First-principles data

Formula & Space group & System & Functional & Remark & Result \\
\hline
beta-gallium(II) selenide & - & started as P63/mmc & LDA & doubtful: it includes the strain energy of another functional's geometry & energy relative to the P$\bar{6}$m2 phase 0.40 meV/atom \\
tin lead silicide SnPbSi & Cm & - & PBE & - & mean density of states in a window of roughly ±0.2 eV centred on E$_{F}$ 0.122 states/eV per atom; shear modulus (VRH average) 23.07 GPa; Young's modulus (Voigt–Reuss–Hill average) 57.89 GPa \\
Al$_{4}$TeSe$_{2}$S & P3m1 & - & PBE+D4 & - & hole effective mass (harmonic mean over directions) 0.309 m_e; shear modulus (VRH average) 19.46 GPa; Young's modulus (Voigt–Reuss–Hill average) 48.73 GPa; elastic tensor component C$_{11}$ 93.38 GPa; elastic tensor component C$_{12}$ 24.25 GPa \\
cadmium tin zinc oxide CdSn$_{2}$ZnO$_{4}$ & P4mm & - & LDA & doubtful & hole effective mass (harmonic mean over directions) 0.849 m_e \\